Computed values

Formula  Symmetry  Theory  Remark  Result
ZnZr4In5  P4/mmm  HSE  -  near-Fermi-level density of states (DOS, window half-width ≈ 0.2 eV) 0.434 states/eV per atom
HgGa2O2Se2  P1, #1  HSE  doubtful: it includes the strain energy of another functional's geometry  formation energy from the elements -0.98 eV atom⁻¹